Within PBE, ordered PtGe0.5Si0.5 (space group P4/mmm, tetragonal) (same cell size and shape as Ni2GeSi) is found to have a mean nearest-neighbor separation of 2.518 Å and an average Pt-site bond length (13 nearest neighbors) of 2.665 Å.
Within PBEsol+D3, MgCd2Zn3O6 (space group C222, orthorhombic) (biaxially strained by -0.5% in the (010) plane) is found to have a hole eff. mass (directional harmonic avg.) of 0.355 m_0.
Within LDA, sodium plumbite (Na2PbO2) (space group P212121, orthorhombic) is found to have a calculated electronic band gap of 2.18 eV.
Within PBEsol, a sheet of HfZrS4 (+2.4% uniaxial strain along a shortest lattice vector) is found to have a hole eff. mass (directional harmonic avg.) of 0.242 m_0, a strain energy Es of 4.970 meV per atom and a 2D uniaxial stress σ (positive in tension) of 1.778 N/m.